DFT results

InGaAl2Sb3As (Cm) by r²SCAN -> E_form -0.3 eV per atom
Mg3PI3 (Pm) by B1WC -> calculated minimum direct band gap 3.256 eV
Ti2Pt2AlSb (I-42d) by GGA-PBEsol (remark: doubtful) -> orientationally averaged effective hole mass (harmonic average) 1.101 m_0
VTaAl6 (P4/mmm) by HISS -> calculated band-gap energy 0.0 eV